Calculated properties

compound; space group; system; method; remark; result
clean TiN(100); -; "reaction HfCl4 → HfCl3* + Cl* at a full inhibitor layer of butylphosphonic acid (bound by BuPO3H2 → PC4H10O3* + ½ H2; 5.6 per nm²), 1.78 nm² periodic slab, gas held at 10 Pa"; transition-state theory on rev-vdW-DF2//r2SCAN+rVV10; "not checked against measurements; from a constrained structure, not a true saddle; its electronic state is in doubt; the final products' energy is unknown; with estimated vibrations"; "log10 of the net rate per site in s⁻¹, ignoring competing reactions (150 °C) -92.0; log10 of the net rate per site in s⁻¹, ignoring competing reactions (250 °C) -74.6; log10 of the net rate per site in s⁻¹, ignoring competing reactions (350 °C) -62.8"
aqueous cleavage of the Si-N bond of Si(OPO(OH)2)(OH)2-NHSiH3 (a cluster model of nitride in phosphoric acid) by HF2⁻; -; extra explicit waters: 3, etchant: 1 M, mechanism: associative; ωB97M-V/SMD//B3LYP-D4; this method missed its lab check; Gibbs energy of the product complex relative to the separated reactants (25 °C) -71.9 kJ/mol
copper at the coincidence-lattice interface of rhodium (111) with the nitrogen-terminated (111) face of TiN; -; 1 solute per 1.00 nm², 16:13 surface unit cell match, twist angle 13.9°, TiN strain -0.4% and -0.4%; DFT (PBEsol); "not checked against measurements; an idealized interface, with no sites tried inside the TiN"; segregation energy from a substitutional site in bulk Rh (negative if bound) (most stable site) -0.49 eV
gaseous Ti(SiMe3)(OMe)3; -; -; PBE0-D3(BJ); -; "dipole moment 1.67 D; HOMO energy -5.89 eV; theoretical HOMO-LUMO gap 5.23 eV; zero-point energy 619.2 kJ/mol; standard entropy at 298 K 617 J/(mol K); harmonic wavenumber of the strongest infrared band 1215 cm-1"
Al(CH3)2Cl + HI → Al(CH3)2I + HCl (gas-phase protonolysis); -; -; CCSD(T)//ωB97X-D3(BJ); -; reaction enthalpy at 298 K 10.9 kJ/mol
pristine (010) facet of Pnma NiSi (smallest lattice constant b); -; "surface Si atom (bonded to H, 4 Ni and Si; 0.1 Å above the adsorbate-free surface's top heavy atom) beside reacted B2H6 (split into B2H5 (on Ni and Si) and H (on Si)), surface coverage 0.89 nm⁻²"; r2SCAN on r2SCAN+rVV10 geometries; "the thin slab distorts; the surface is metastable, as it has a lower form; other products may be lower"; "Bader charge of Si (ground state) 0.84 e; Bader charge of Si (with the core hole, counting its charge) -0.07 e"
decomposition of surface-bound Cu(CH3N(CH3)CH2C(CH3)O) to adsorbed Cu and adsorbed CH3N(CH3)CH2C(CH3)O on copper (111); -; -; harmonic transition-state theory on r2SCAN+rVV10//rev-vdW-DF2; "the same calculation in rev-vdW-DF2 missed its lab check on barriers; DFT didn't follow the whole path"; "log10 of the forward rate constant in s⁻¹ (200 °C) 5.0; log10 of the forward rate constant in s⁻¹ (300 °C) 6.4; log10 of the forward rate constant in s⁻¹ (400 °C) 7.4; log10 of the backward rate constant in s⁻¹ (300 °C, per site at unit coverages) 12.0"
the gas-phase dissociative electron attachment e⁻ + PO(OMe) → PO + OCH3⁻; -; -; r2SCAN-D4//ωB97X-D3(BJ); not checked against measurements; thermochemical threshold energy at 0 K 2.73 eV
monoclinic boron carbide; Cm; Cr_i; HSE06 hybrid DFT; "a lower state may be missing; less sure for a partly filled d or f shell; the host's gap may be too narrow; this method missed its lab check"; "transition level above valence band (-1/-2) 3.28 eV; transition level below conduction band (-1/-2) 0.52 eV"
HBr on GaN(0001) where each top Ga atom carries either OH (three in four) or H2O (one in four); -; molecularly adsorbed at 0.95 per nm²; r2SCAN+rVV10; "not checked against measurements; the slab has an unscreened polarization field; the surface is metastable, as it has a lower form; at best metastable, as a reacted form is lower in r2SCAN+rVV10"; adsorption energy (negative if bound) -0.25 eV
SnO2 (P42/mnm) heavily doped with Ta to 1.1×10²¹ cm⁻³ (4.17% substitution of Sn); -; without spin-orbit coupling, periodic arrangement of neutral dopant atoms, undoped bulk r2SCAN cell dimensions; LAK on r2SCAN geometries; "not checked against measurements; the Fermi level is uncertain"; Fermi level above the conduction band edge 1.201 eV
InGaZnO4 (amorphous, low density, 5.24 g/cm³); -; "Ga atom (bonded to 4 O; 3.47 Å from the defect) at an O vacancy holding one H (charge +1; as H on metal; the missing O was bonded to 2 In and 2 Zn; nearest metals In at 2.2 Å, Zn at 2.3 Å, Zn at 3.2 Å, In at 3.3 Å and Ga at 3.5 Å)"; r2SCAN meta-GGA; "not checked against measurements; a learned potential made the glass; includes a lasting rearrangement of the glass; without the cell's charged background, about 0.2 eV higher per unit of positive charge; with the core hole its sign may differ"; "initial-state Ga 1s binding-energy shift (relative to its element's mean in the defect-free film) 0.12 eV; initial-state Ga 1s binding-energy shift (relative to the same atom without the defect) -0.24 eV"
Si in place of one Pt atom 2.3 Å below the Pt(111) surface; -; -; BEEF-vdW on rescaled rev-vdW-DF2 geometries; the same calculation in rev-vdW-DF2 missed its lab check on pure metals; "substitution energy (Si taken from solid Si, Pt returned to solid Pt) -1.43 eV; segregation energy (from the like site 4.6 Å deep, negative if this site is favored) -0.16 eV"
bare Co(0001); -; "bis(cyclopentadienyl)cobalt adsorbed on a full inhibitor layer of bis(dimethylamino)dimethylsilane (bound by SiMe2(NMe2)2 → SiC6H17N2* + ½ H2; 0.7 per nm²), 1.47 nm² cell"; optB88-vdW//r2SCAN+rVV10; not checked against measurements; molecular adsorption energy (negative if bound) -1.19 eV
decomposition of surface-bound CH3NC(CH3)O to surface-bound CH3C(O)NCH2 and hydrogen adatom on Ir(111); -; -; RPBE//rev-vdW-DF2; not checked against measurements; reaction energy (each species adsorbed separately) 0.20 eV
tricarbonyl(1,3-cyclohexadiene)ruthenium adsorbed on Si0.5Ge0.5(100)-(2×1), with one H on each dimer atom; -; molecularly adsorbed at 0.82 per nm²; r2SCAN+rVV10; one random arrangement of the alloy; "net Bader charge on the adsorbate -0.04 e; vacuum level shift on adsorption -0.53 eV"
bare MgO(100); -; "surface Mg atom (bonded to 5 O, and to Cl of the adsorbate; 0.1 Å above the adsorbate-free surface's top heavy atom; one of 2 alike) beside intact adsorbed SiH2Cl2, coverage 0.71 per nm²"; r2SCAN+rVV10; a bond of the surface opens; "shortest bond length Mg-O 2.01 Å; longest bond length Mg-O 2.28 Å; bond length Mg-Cl (to the adsorbate) 2.49 Å"
Mo(NH2)I(ad) → Mo(HI)(NH)(ad) step on the Mo/N termination of β-Mo2N(001); -; -; harmonic transition-state theory on rev-vdW-DF2; "this method missed its lab check on barriers; a lower path, on which other bonds change too, may exist; the barrier may be too low, as DFT didn't follow the whole path"; log10 of the backward rate constant in s⁻¹ (300 °C) 5.1
perovskite LaScO3; -; (001) film at 0% biaxial strain, space group Pnma, pseudocubic axes a ≤ b, single domain at 0 K and fixed strain; DFT (PBEsol); not checked against measurements; "mean static permittivity 31.7; static permittivity normal to the film 31.1; static permittivity along a 31.1; static permittivity along b 32.9; static permittivity along c 31.0"
α-aluminum oxide; R-3c; Fe_i, charge +3, spin 1/2, about Ci symmetry, nucleus: Al with 6 O at 1.80 to 2.10 Å, 2.85 Å from the atom with the most spin, mean of 2 alike, the lower in isotropic coupling's size of 2 such; HSE06 hybrid DFT; the isotropic part lacks core polarization; "principal ²⁷Al hyperfine value (smallest in size) 2.02 MHz; principal ²⁷Al hyperfine value (middle in size) 2.10 MHz; principal ²⁷Al hyperfine value (largest in size) 5.16 MHz"
gaseous methoxo(methyl)bis(methylcyclopentadienyl)zirconium (Zr(MeCp)2Me(OMe)); -; Zr atom (bonded to O and 11 C), in the isolated-molecule limit; PBEsol ΔSCF on r2SCAN+rVV10 geometries; "its lab check passed, but lacked some of these elements; its calibration, in a metal, may not carry over; less sure for a transition metal in a compound"; core-level Zr 3d5/2 binding energy (from the vacuum level, calibrated to one measured line) 185.59 eV
V_O near the m-HfO2(001)/a-SiO2 interface; -; 1.5 Å into the monoclinic HfO2 from interface 1, total charge 0, reaction: the O vacancy + H2 → 2 H on its cations; HSE06 + transition-state theory with a kT/h prefactor; "one path at one site in one model; the H2 is bound to the site; not checked against measurements"; "log10 of the zero-point-corrected reverse rate per second (at 125 °C) -5.0; log10 of the zero-point-corrected reverse rate per second (at 400 °C) 2.5"
fourth transition state in the aqueous cleavage of the Hf-O bond of Hf(OH)3-OHf(OH)3 (a cluster model of HfO2) by HF2⁻; -; "1 further explicit water, etchant at 1 mol/L, a path on which the metal first binds the new group; at this point: Hf-O breaks"; ωB97M-V/SMD//B3LYP-D4; -; "Hf-O Wiberg bond order (bond to the leaving group) 0.05; intrinsic atomic orbital charge on the central Hf 1.81 e; intrinsic atomic orbital charge on the leaving O -0.86 e"
gas-phase reaction MgCpEt → MgCp + Et; -; -; a collision-limit estimate on CCSD(T)//PBE0-D3(BJ); not checked against measurements; "log10 of an upper bound on the high-pressure rate constant in s⁻¹ (200 °C) -8.3; log10 of an upper bound on the high-pressure rate constant in s⁻¹ (300 °C) -3.6; log10 of an upper bound on the high-pressure rate constant in s⁻¹ (400 °C) -0.3"